Calculated properties

Compound; Symmetry; System; Functional; Remark; Result
Zn2CdSeTe2 (100); No. 119; 8.6 Å film; HSE; -; "average nearest-neighbor distance ⟨dNN⟩ 2.566 Å; separation of the film's two opposite outermost atomic planes 7.014 Å; minimum interatomic distance 2.415 Å"
ordered Cd0.5Hg0.5S0.25Se0.75 (11-20); No. 156; 6.4 Å film; HSE; -; electron affinity 3.98 eV
Sn2Au2CuAg; No. 71; -; r²SCAN; -; calculated VBM–CBM gap 0.00 eV
AuPd4W; No. 47; Li substitutional on Pd (Li_{Pd}) (next to 4 Au, 7 Pd and 1 W), 1 in 24; r²SCAN; -; DOS within ~0.4 eV of EF 0.540 states/eV per atom
Zr3Ag5; -; (110) film, about 7 Å thick, with Au for the outermost Ag; optB88-vdW; -; work function 4.03 eV
HfMgN2; No. 43; -; HSE; -; "strong optical absorption onset E_onset at 10 μm⁻¹ 4.715 eV; power reflection coefficient at 589 nm 15.16 %; index of refraction at 589 nm 2.275; optical constant k at λ = 589 nm 0.000; index of refraction at 193 nm 2.868; optical constant k at λ = 193 nm 1.240"
VAu3; Pmmn; Nb substituting for V, 1 in 8; r²SCAN; doubtful: it includes the strain energy of another functional's geometry; ΔE_sub -0.01 eV
dinickel silicide (010); No. 59; 3.8 Å film; MACE-MPA-0 (machine-learned potential); -; surface energy per unit area 2.06 J/m^2
Al3GaIn3As7; No. 44; neutral As vacancy (V_{As}) (site 3 of 7), 28-atom cell, from the pure elements; r²SCAN; doubtful: it includes the strain energy of another functional's geometry; ΔEf 3.30 eV
Al3ScAs4S16; No. 82; -; GGA-PBEsol; -; enthalpy of formation -0.46 eV per atom
Hg2CdSeTe2 (010); No. 36; 3.9 Å film; GGA-PBEsol; -; electron affinity 4.02 eV
Ga3Ni2Co (101); No. 123; 10.7 Å film; r²SCAN; -; "average nearest-neighbor distance ⟨dNN⟩ 2.417 Å; separation of the film's two opposite outermost atomic planes 9.804 Å; minimum interatomic distance 2.354 Å"